## wurtzite aluminum nitride (P6$_{3}$mc, #186), Hf–Y defect pair (Hf$_{Al}$–Y$_{Al}$), charge 0, spin 1/2, about C1 symmetry, nucleus: Al with 4 N at 1.87 to 1.89 Å, 3.18 Å from the atom with the most spin
DD-PBE0 on HSE06 geometries results
quadrupole coupling eQVzz/h of ²⁷Al: 1.71 MHz
net spin on the atom (in its Voronoi cell): 0.006 electrons

## alpha-alumina (R$\bar{3}$c, #167), Mo interstitial defect, charge +2, spin 1, about S6 symmetry, nucleus: Al with 6 O at 1.79 to 2.13 Å, 2.3 Å from the atom with the most spin, mean of 2 alike
r2SCAN on HSE06 geometries results
quadrupole coupling eQVzz/h of ²⁷Al: -7.63 MHz
net spin on the atom (in its Voronoi cell): -0.004 electrons